1. Pt<sub>4</sub>Co<sub>3</sub> in I4/mmm: DFT (r2SCAN) calculated E<sub>gap</sub> 0.00 eV
2. alpha-VSr<sub>2</sub>O<sub>4</sub>: DFT (r2SCAN) ΔE<sub>f</sub> -3.04 eV per atom
3. Zn<sub>3</sub>Cu<sub>6</sub>As<sub>4</sub>S<sub>12</sub> in P1: hybrid DFT (HSE06) calculated E<sub>gap</sub> 1.72 eV
4. atokite (SnPd<sub>3</sub>): r2SCAN+rVV10 density ρ 11.50 g/cm3, energy above the convex hull of competing phases -46 meV/atom, energy of cohesion 4.73 eV per atom, total DOS at the Fermi energy 0.21 per eV per atom